Simulation summary

At the PBEsol+DMFT level, Sn2NbPbO6 (space group P4mm) shows a largest paramagnetic-state d-shell local moment at long times of 0.257 μB, a largest instantaneous d-shell magnetic moment of 1.450 μB and a quasiparticle mass enhancement of 1.330.
According to PBEsol+DMFT, HfNb3O8 (space group No. 166) (-1% biaxial strain in the (0001) plane) has a largest paramagnetic-state d-shell local moment at long times of 0.893 μB and a largest instantaneous d-shell magnetic moment of 1.491 μB.
At the PBEsol+DMFT level, YMnPtP2 (space group No. 119) shows a largest paramagnetic-state d-shell local moment at long times of 0.788 μB, a largest instantaneous d-shell magnetic moment of 2.038 μB and a quasiparticle mass enhancement of 1.577.
According to PBEsol+DMFT, SrRhO6I (space group P312) has a largest paramagnetic-state d-shell local moment at long times of 0.000 μB and a largest instantaneous d-shell magnetic moment of 1.032 μB.
According to PBEsol+DMFT, La3FeInS7 (space group No. 173) (remark: not the ground state) has a largest paramagnetic-state d-shell local moment at long times of 3.732 μB and a largest instantaneous d-shell magnetic moment of 3.780 μB.
According to PBEsol+DMFT, Ru2Ir9Co (space group No. 123) (+0.5% biaxial strain in the (100) plane) has a largest paramagnetic-state d-shell local moment at long times of 0.359 μB, a largest instantaneous d-shell magnetic moment of 1.564 μB and a quasiparticle mass enhancement of 1.135.
At the PBEsol+DMFT level, Hf2ZrVN4 (space group No. 47) (at 9 GPa) shows a largest paramagnetic-state d-shell local moment at long times of 2.056 μB and a largest instantaneous d-shell magnetic moment of 2.478 μB.
At the PBEsol+DMFT level, CoPt5 (space group No. 12) shows a largest paramagnetic-state d-shell local moment at long times of 1.654 μB and a largest instantaneous d-shell magnetic moment of 1.914 μB.
According to PBEsol+DMFT, FeWP2 (space group No. 187) has a largest paramagnetic-state d-shell local moment at long times of 0.355 μB, a largest instantaneous d-shell magnetic moment of 1.675 μB and a quasiparticle mass enhancement of 1.277.
According to PBEsol+DMFT, cubic perovskite SrFeO3 (space group Pm-3m) (-1% biaxial strain in the (111) plane) has a largest paramagnetic-state d-shell local moment at long times of 3.689 μB and a largest instantaneous d-shell magnetic moment of 3.859 μB.
At the PBEsol+DMFT level, ZrTiFe2Ir2Ga2 (space group No. 115) shows a largest paramagnetic-state d-shell local moment at long times of 0.191 μB, a largest instantaneous d-shell magnetic moment of 1.692 μB and a quasiparticle mass enhancement of 1.432.
According to PBEsol+DMFT, Fe7Ni3 (space group No. 12) (+2% uniaxial strain along [001], other dimensions held) has a largest paramagnetic-state d-shell local moment at long times of 1.721 μB, a largest instantaneous d-shell magnetic moment of 2.341 μB and a quasiparticle mass enhancement of 3.719.
At the PBEsol+DMFT level, Zr3NbMg2C2 (space group No. 156) (P3m1 order with 17% unlike pairs) shows a largest paramagnetic-state d-shell local moment at long times of 0.155 μB, a largest instantaneous d-shell magnetic moment of 1.726 μB and a quasiparticle mass enhancement of 1.025.
According to PBEsol+DMFT, BiFeO3 (space group No. 160) has a largest paramagnetic-state d-shell local moment at long times of 4.682 μB and a largest instantaneous d-shell magnetic moment of 4.710 μB.
At the PBEsol+DMFT level, ScMn2Ga4 (space group No. 139) shows a largest paramagnetic-state d-shell local moment at long times of 2.448 μB and a largest instantaneous d-shell magnetic moment of 2.959 μB.
According to PBEsol+DMFT, LaCuO3 (space group R-3c) (+0.5% biaxial strain in the (0001) plane) has a largest paramagnetic-state d-shell local moment at long times of 0.109 μB, a largest instantaneous d-shell magnetic moment of 0.940 μB and a quasiparticle mass enhancement of 1.317.
According to PBEsol+DMFT, TcPt3O6 (space group No. 65) (+3% biaxial strain in the (010) plane) has a largest paramagnetic-state d-shell local moment at long times of 0.021 μB, a largest instantaneous d-shell magnetic moment of 1.121 μB and a quasiparticle mass enhancement of 1.016.
At the PBEsol+DMFT level, Mn4FeCoAl6 (space group No. 38) shows a largest paramagnetic-state d-shell local moment at long times of 1.954 μB and a largest instantaneous d-shell magnetic moment of 2.552 μB.
At the PBEsol+DMFT level, WRuNi2Ge2 (space group No. 99) shows a largest paramagnetic-state d-shell local moment at long times of 0.392 μB, a largest instantaneous d-shell magnetic moment of 1.524 μB and a quasiparticle mass enhancement of 1.353.
According to PBEsol+DMFT, CoPdB2 (space group No. 14) (+2% uniaxial strain along [010]) has a largest paramagnetic-state d-shell local moment at long times of 0.212 μB, a largest instantaneous d-shell magnetic moment of 1.439 μB and a quasiparticle mass enhancement of 1.296.
At the PBEsol+DMFT level, Cr2OSeBr2 (space group No. 59) (at 1 GPa) shows a largest paramagnetic-state d-shell local moment at long times of 3.134 μB and a largest instantaneous d-shell magnetic moment of 3.305 μB.
At the PBEsol+DMFT level, Cr2MoZn12 (space group No. 87) (on the lattice of Cr2MoAu12) shows a largest paramagnetic-state d-shell local moment at long times of 4.008 μB and a largest instantaneous d-shell magnetic moment of 4.123 μB.
At the PBEsol+DMFT level, FeCo4Zn (space group No. 12) shows a largest paramagnetic-state d-shell local moment at long times of 1.974 μB and a largest instantaneous d-shell magnetic moment of 2.426 μB.
At the PBEsol+DMFT level, Mn2Fe3Pt2Ni (space group No. 25) (at 9 GPa) (remark: not the ground state) shows a largest paramagnetic-state d-shell local moment at long times of 3.537 μB and a largest instantaneous d-shell magnetic moment of 3.710 μB.
At the PBEsol+DMFT level, PtNi2Te3Se3 (space group No. 146) (on the lattice of PtPd2Te3Se3) shows a largest paramagnetic-state d-shell local moment at long times of 0.095 μB, a largest instantaneous d-shell magnetic moment of 1.047 μB and a quasiparticle mass enhancement of 1.147.
At the PBEsol+DMFT level, Ba4TiRuO8 (space group No. 65) (-1.5% uniaxial strain along [010]) shows a largest paramagnetic-state d-shell local moment at long times of 1.628 μB and a largest instantaneous d-shell magnetic moment of 2.007 μB.
According to PBEsol+DMFT, PdTe2 (space group P-3m1) has a largest paramagnetic-state d-shell local moment at long times of 0.033 μB, a largest instantaneous d-shell magnetic moment of 0.818 μB and a quasiparticle mass enhancement of 1.018.
According to PBEsol+DMFT, NbCo4Al3 (space group No. 139) (+2% biaxial strain in the (001) plane, other dimensions held) has a largest paramagnetic-state d-shell local moment at long times of 0.382 μB, a largest instantaneous d-shell magnetic moment of 1.703 μB and a quasiparticle mass enhancement of 1.720.
According to PBEsol+DMFT, MgZrPdCd (space group No. 216) has a largest paramagnetic-state d-shell local moment at long times of 0.000 μB, a largest instantaneous d-shell magnetic moment of 0.696 μB and a quasiparticle mass enhancement of 1.004.
According to PBEsol+DMFT, BaNiO3 (space group No. 186) (+2.25% biaxial strain in the (0001) plane) has a largest paramagnetic-state d-shell local moment at long times of 0.000 μB and a largest instantaneous d-shell magnetic moment of 1.183 μB.
According to PBEsol+DMFT, HgCrF6 (space group R-3) has a largest paramagnetic-state d-shell local moment at long times of 1.970 μB and a largest instantaneous d-shell magnetic moment of 2.212 μB.
At the PBEsol+DMFT level, CoGa2Al6 (space group No. 189) shows a largest paramagnetic-state d-shell local moment at long times of 0.065 μB, a largest instantaneous d-shell magnetic moment of 1.291 μB and a quasiparticle mass enhancement of 1.049.